According to r2SCAN+rVV10, MeNH2 adsorbed on bare monoclinic HfO2(-111) (associative (non-dissociative) adsorption at 0.76 nm⁻²) has a shortest N(adsorbate)-Hf(surface) bond length of 2.34 angstrom, a shortest H···O hydrogen-bond distance (adsorbate N-H donor) of 1.96 angstrom, a largest Δd(N-H) on adsorption of 0.022 angstrom, a largest Δd(C-N) on adsorption of 0.013 angstrom and a largest Δd(C-H) on adsorption of -0.008 angstrom.